Calculated properties

* CF3C(O)CHC(CF2)OH on η2-CuAl(001) with mixed Al/Cu termination (cell axes ordered b < c < a): rev-vdW-DF2 (remark: some starts fell apart, so it may be short-lived) shortest O–Al bond length between adsorbate and surface 1.86 Å, shortest C–Al bond length between adsorbate and surface 2.10 Å, maximum O–C bond distance in the adsorbate 1.50 Å, maximum C-C bond length within the adsorbate 1.54 Å, maximum C–F bond distance in the adsorbate 1.41 Å
* freestanding ZrO2 membrane with (100) faces and 6 cation layers, derived from the polar oIII polymorph (Pca2_1), 1×2 surface cell, polar axis c, bare, 1 Y on the Zr sublattice and 1 interstitial H per 51 Å² cell, dopants in the outermost cation layer: r2SCAN on r2SCAN+rVV10 geometries (remark: the same calculation in r2SCAN+rVV10 missed its lab check; the doped film is only metastable; the doped film is only metastable with the dopants in the middle) segregation energy of Y dopants from mid-film sites (negative if energetically favourable) -1.520 eV per Y
* Langmuir–Hinshelwood step SiH4* + Cl* → SiH3* + HCl* on Cl-precovered (9.5 Cl per nm²), Si-terminated NiSi2(111), surface cell area 1.15 nm²: optB88-vdW//rev-vdW-DF2 (remark: the same calculation in rev-vdW-DF2 missed its lab check on clean surfaces' barriers; the barrier may be too high, as the path starts above the reactants' lowest state; the surface itself rearranges; the layer rearranges into a higher form than its reference, and a lower one may exist; the clean surface's value is doubtful; it binds differently on the clean surface) change in transition-state energy from the clean surface, with both energies relative to the gas 2.67 eV
* OsAl (Pm-3m), substitutional hafnium on the osmium site: r²SCAN Hf Bader charge 1.35 e, Hf site moment, m(Hf) 0 Bohr magnetons, relaxation volume ΔV_rel 9.0 Å3, shortest hafnium-aluminum distance 2.76 Å, shortest hafnium-osmium distance 2.91 Å
* a-InZnO (In:Zn = 1:5), Zn atom (bonded to 4 O; 3.52 Å from the defect) at an O vacancy holding two H (charge 0; as two H on metals; the missing O was bonded to 2 In and 2 Zn; nearest metals Zn at 2.1 Å, Zn at 2.1 Å, In at 2.2 Å, In at 2.8 Å and Zn at 3.2 Å): LAK on r2SCAN geometries (remark: such values missed their lab check; a learned potential made the glass) ⁶⁷Zn NQCC (C_Q) -13.8 MHz
* reaction Ti(N(CH3)2)3(Cp)* → Ti(CH3NCH2)(N(CH3)2)2(Cp)* + H* on Si-terminated C54-TiSi2(111) precovered with 17.6 Ti per nm², surface cell area 1.82 nm²: RPBE//rev-vdW-DF2 (remark: the program warned about an electronic state; an adsorbed state may be short-lived) activation energy from the adsorbed reactant 0.62 eV
* ordered Hf0.5Zr0.5O2 (Pc), tungsten-yttrium pair (W_Hf–Y_Hf), polar orthorhombic phase, Hf and Zr in alternate (001) planes, charge -1, spin 1, about C1 symmetry, nucleus: O with 1 W at 2.04 Å, 1 Hf at 2.13 Å and 1 Zr at 2.15 Å, 2.04 Å from the atom with the most spin: HSE isotropic ¹⁷O HFCC 2.04 MHz, axial component of the ¹⁷O hyperfine tensor, (A∥ − A_iso)/2 2.41 MHz, ¹⁷O quadrupolar coupling constant CQ 2.79 MHz, quadrupolar asymmetry parameter ηQ 0.79, Voronoi spin population of the atom 0.078 electrons, PAW-sphere s spin population of the atom -0.001 electrons
* splitting of surface-bound MoOCl into surface-bound MoCl and one oxygen adatom on the molybdenum/silicon-terminated (110) face of tetragonal MoSi2: r2SCAN+rVV10//rev-vdW-DF2 (remark: the same calculation in rev-vdW-DF2 missed its lab check; the saddle has no imaginary mode on a rigid slab) activation energy from the adsorbed reactant 1.46 eV
* low-cristobalite SiO2(101) carrying 4.9 single (Q³) SiOH groups per 100 Å², reaction B-O-H* + GaMe3 → B-O-GaMe2* + CH4 (next cycle's ligand exchange; following O-H* + BCl3 → O-BCl2* + HCl and then O-BCl2* + H2O → O-BCl(OH)* + HCl and then O-BCl(OH)* + H2O → O-B(OH)2* + HCl; the grafted B is bonded to one O of the surface), 1.63 nm² supercell: r2SCAN+rVV10 zero-point vibrational energy (ZPVE) correction to the barrier from the adsorbed state -0.11 eV, ΔZPE (separated reactants → transition state) -0.05 eV, ZPE contribution to the adsorption energy of the intact reactant 0.06 eV, zero-point vibrational energy (ZPVE) correction to the energy of reaction, from separated reactants to separated products -0.01 eV
* Y interstitial in a-NbN, relaxation started from the biggest holes in the network, averaged over sites: r²SCAN (remark: a learned potential made the glass) net atomic charge of Y at its resting site from Bader analysis 1.80 e, Bader atomic volume of Y in the relaxed resting position 12.8 Å3, Y magnetic moment at the energy minimum 0 Bohr magnetons, shortest Y–X distance (X = any atom), relaxed geometry 2.27 Å
* phosphorus grain-boundary diffusion along the CSL Σ5 (210)[001] symmetric tilt boundary in face-centred cubic iridium: r²SCAN (remark: this method missed its lab check) ΔE for moving the solute from its most stable bulk Ir site to the segregation site (negative = downhill) -2.17 eV
* a-In–Ga–Zn–O with cation ratio In:Ga:Zn = 3:1:1, O atom (bonded to 2 In, 1 Ga and 1 Zn; 2.58 Å from the defect) at interstitial H (charge -1; as H on metal; nearest metals Zn at 1.6 Å, In at 1.9 Å, In at 2.3 Å, Zn at 3.0 Å and Zn at 3.5 Å): r²SCAN (remark: not checked against measurements; a learned potential made the glass; usually not the lowest form at this charge; without the cell's charged background, about 0.2 eV higher per unit of positive charge; with the core hole its sign may differ) initial-state ΔBE(O 1s) vs. the O mean in the defect-free film 0.30 eV, initial-state contribution to the O 1s binding energy shift, referenced to the same atom with no defect present -0.34 eV
* the aqueous cleavage of the Si-O bond of Si(OSiH3)F2-OSiH3 (a cluster model of SiO2) by OH⁻, 1 further explicit water, etchant at 1 mol/L, associative path: ωB97M-V/C-PCM//B3LYP-D4 (remark: this method missed its lab check; with so few waters the separated reactants lie too high, so the etchant seems too reactive) ΔGRC relative to isolated reactants (T = 25 °C) 13.9 kJ mol⁻¹, Gibbs free energy of the intermediate (adduct) relative to the separated reactants at 25 °C -98.9 kJ mol⁻¹, G(TS2) − G(separated reactants) for Si–O bond breaking with H transfer at 25 °C -35.5 kJ mol⁻¹, product-complex free energy at 25 °C, referenced to the free reactants -89.9 kJ mol⁻¹
* amorphous In-Ga-Zn oxide (In:Ga:Zn = 1:2:1), O atom (bonded to 2 Ga and 1 Zn at 1.80 to 1.97 Å), defect-free, quenched sample 8: HSE06 on r2SCAN geometries (remark: such values missed their lab check; a learned potential made the glass) C_Q(¹⁷O) 5.72 MHz
* reaction Ru(CH2CHCHCH2)(PhEt)* → Ru(CH2CHCHCH2)* + PhEt* on Ru(0001), PhEt: ethylbenzene: RPBE//rev-vdW-DF2 (remark: a bond is so stretched that an adsorbate may be little more than its pieces) activation energy from the adsorbed reactant 0.42 eV
* gaseous PH2(NHtBu), name: (tert-butylamino)phosphine: binary-encounter-Bethe (BEB) theory on Hartree-Fock orbitals with an ωB97M-V threshold (remark: not checked against measurements) total electron ionization cross section at 10 eV 0.207 Å²
* a-InZnO (In:Zn = 1:2), O atom (bonded to 2 In and 1 Zn at 1.93 to 2.22 Å), defect-free, melt-quenched sample 5: r²SCAN (remark: such values missed their lab check; a learned potential made the glass) C_Q(¹⁷O) 5.54 MHz, ηQ 0.30
* first intermediate, acid hydrolysis (H3O⁺, aq.) of the Si-N bond of SiF3-N(SiH3)2, silicon nitride cluster, 2 further explicit waters, etchant at 1 mol/L, associative path; at this point: adduct: B3LYP-D4/C-PCM Si–N(leaving group) distance 1.708 Å, internuclear separation R(Si–O) of the new bond 1.961 Å, angle subtended at the central atom by the added group and the leaving group 89 deg
* gas-phase dissociative ionization e⁻ + InCl2(NMe3) → InCl2⁺ + NMe3 + 2 e⁻: CCSD(T)//ωB97X-D3(BJ) (remark: not checked against measurements) thermodynamic threshold energy at 0 K 9.34 eV
* TiN(100) (clean surface), Cl atom (bonded to Ti of the surface) of the adsorbed product of the step ZrCl4 → ZrCl3* + Cl*, θ = 0.86 nm⁻²: r2SCAN on r2SCAN+rVV10 geometries (remark: the product may have lower forms) Bader charge on Cl in the ground state -0.69 e, QTAIM charge of Cl in the presence of the core hole, including the hole's charge -0.01 e, core-hole-induced increase in the adsorbate's Bader electron count (overestimates CT) 0.50
* reaction Ni(tmeda)* → Ni* + tmeda* on Al-terminated NiAl(100), tmeda: tetramethylethylenediamine: optB88-vdW//rev-vdW-DF2 (remark: this method puts whole depositions too far uphill) reaction energy for separately adsorbed reactants and products 0.23 eV
* a-InGaO (In:Ga = 1:2), O atom (bonded to 3 Ga; 3.41 Å from the defect) at interstitial H (charge -1; as H on metal; nearest metals Ga at 1.5 Å, In at 2.7 Å, Ga at 2.8 Å, Ga at 3.5 Å and Ga at 3.6 Å): r²SCAN (remark: such values missed their lab check; a learned potential made the glass; usually not the lowest form at this charge; includes a lasting rearrangement of the glass) C_Q(¹⁷O) 6.30 MHz, ηQ 0.34
* clean Pt(111) single-crystal surface, ordered monolayer of the amine C10H6F17N (R-NH2 → RNH2*, R = 1H,1H,2H,2H-perfluorodecyl): BEEF-vdW on rev-vdW-DF2 geometries (remark: this kind of calculation missed its lab check) optimal packing density among 2.5, 3 and 3.75 (lowest energy per molecule) 2.50 molecules/nm²
* θ-aluminum oxide (C2/m), fluorine-hafnium pair (F_O–Hf_Al), charge -1, spin 1/2, on the O site with 3 Al at a mean 1.83 Å and the Al site with 6 O at a mean 1.93 Å, about C1 symmetry, nucleus: Al with 6 O at 1.85 to 1.98 Å, 3.15 Å from the atom with the most spin: HSE ²⁷Al quadrupolar coupling constant -1.72 MHz, quadrupolar asymmetry parameter ηQ 0.75, Voronoi spin population of the atom 0.005 electrons, PAW-sphere s spin population of the atom 0.003 electrons, integrated p spin density inside the atomic PAW sphere 0.002 electrons, d-orbital spin population in the atom's PAW sphere 0.001 electrons
* O vacancy with added OH near the Si4O5N2/Si(001) interface, z = 0.3 Å into amorphous Si4O5N2, with z = 0 at interface 1: HISS (remark: one site in one model; a lower structure may be missing; a nearby site is lower; a lower state of another sort isn't counted; its depth differs with its charge; the same calculation in HSE06 missed its lab check) +1/0 trap level above the silicon valence band edge 0.30 eV
* aqueous cleavage of the Si-C bond of Si(OH)2F-CH2SiH3 (a cluster model of SiC or SiCO) by HF with H3O⁺, associative reaction path, 1 M etchant as a preformed complex, 3 added explicit waters: ωB97M-V/SMD//B3LYP-D4 (remark: this method missed its lab check) in vacuo electronic energy contribution to the free energy of activation at 25 °C 27.6 kJ mol⁻¹, continuum solvation correction ΔΔG_solv to the free-energy barrier at 25 °C 48.9 kJ mol⁻¹, ZPE contribution to ΔG‡ at 25 °C 13.9 kJ mol⁻¹, ΔH_therm contribution to ΔG‡(25 °C) -2.4 kJ mol⁻¹, entropic barrier −TΔS‡ at 25 °C 61.2 kJ mol⁻¹
* amorphous InGaZnO4 with 6.9 OH per nm², band of the bend of OH bonded to Ga and In (the 2nd highest in wavenumber of 3 such; one mode per cell) at the reacting site after the step O-H* + O-AlCl2* → (O)2AlCl* + HCl (earlier: AlCl3 monomer binds at O-H and loses Cl as HCl), 1.2 nm² cell: r2SCAN+rVV10 (remark: such values missed their lab check in r2SCAN+rVV10; one small patch, and a learned potential made the glass; other bonds also changed, which the equation doesn't show; the product may have lower forms) harmonic frequency 970 cm⁻¹, harmonic frequency ω of the deuterated analog (D for H) 707 cm⁻¹
* niobium mononitride (P-6m2), gold diffusion via vacancies, Nb-site substitutional–vacancy pair, vacancy also on the Nb site: r²SCAN (remark: this method missed its lab check) activation energy of diffusion at a fixed vacancy concentration 2.21 eV
* Si–Si bond oxidation in Si(SiH3)F2-SiH3 (Si cluster model) by aqueous HO2⁻, 1 M etchant, +2 explicit H2O, multi-step oxidation: DLPNO-CCSD(T)/CBS//B3LYP-D4 plus ωB97M-V/SMD solvation (remark: this method missed its lab check) ΔGRC relative to isolated reactants (T = 25 °C) 28.5 kJ mol⁻¹, Gibbs free energy of the intermediate (adduct) relative to the separated reactants at 25 °C -38.4 kJ mol⁻¹, G_rel of TS2 (Si–O formation + Si–Si scission + O–O scission + H transfer, 25 °C, zero at isolated reactants) -22.5 kJ mol⁻¹, product-complex free energy at 25 °C, referenced to the free reactants -598.3 kJ mol⁻¹
* aq. H2O2 oxidation of Ge(OH)F2-SiH3 (Ge-Si bond, SiGe cluster model), 1 M etchant, +3 explicit H2O, multi-step oxidation: ωB97M-V/SMD//B3LYP-D4 (remark: this method missed its lab check) electronic energy change on forming the reactant complex from the isolated reactants -39.2 kJ mol⁻¹, electronic energy of the first intermediate relative to the separated reactants (with the bond broken and nothing in its place) -95.9 kJ/mol, electronic energy change from the isolated reactants to transition state 2 (hydrogen transfer) -95.8 kJ mol⁻¹, electronic energy of the second intermediate relative to the separated reactants (with the bond broken and nothing in its place) -107.5 kJ/mol, electronic energy of the third transition state relative to the separated reactants (Si-O forms, Si-O breaks and 2 H transfers) -44.8 kJ/mol, electronic energy of the third intermediate relative to the separated reactants (with the bond broken and nothing in its place) -106.6 kJ/mol
* single cobalt adatom on Ta(110) whose surface layer is a quarter Ga: r2SCAN+rVV10 (remark: not checked against measurements; the added element's arrangement is assumed) activation energy for adatom hopping along the easiest direction 0.996 eV, E_exch, barrier for swapping with a top-layer atom 0.804 eV
* aqueous conversion of [Ce(HSO4)(H2O)7]³⁺ (dodecahedral, singlet, ligand bound by 1 sulfuryl O, protonated at sulfuryl O) to [Ce(HSO4)(H2O)7]³⁺ (square antiprismatic, singlet, ligand bound by 1 sulfuryl O, protonated at sulfuryl O), ligand, in any protonation state: sulfate: ωB97M-V/SMD//B3LYP-D4 with 12 explicit outer waters and a learned potential's vibrations (remark: not checked against measurements; unsure by about 10 kJ/mol) Gibbs energy change under standard-state conditions at 25 °C 8.0 kJ mol⁻¹